Computed values

TlNbI₃Br₂Cl (Cc, #9)
functional: r2SCAN+rVV10
computed band gap: 0.82 eV

Hg₂Ga₄GeSiP₈ (P2, #3)
functional: HSE
computed band gap: 1.30 eV

FeRh₃Be₁₆Al₄ (P4̄3m, #215)
functional: r²SCAN
formation energy from the elements: -0.48 eV per atom

monoclinic Cu₂GeS₃
functional: r²SCAN
bulk modulus: 82 GPa